{"formula": "an O vacancy with added H near the interface of monoclinic HfO2(001) on amorphous SiO2", "case": "1.5 Å into the monoclinic HfO2 from interface 1", "xc": "HISS", "remark": "one site in one model; a metastable level in HSE06; the same calculation in HSE06 missed its lab check", "trap energy above the monoclinic HfO₂ valence band, +1/0 transition [eV]": 5.41}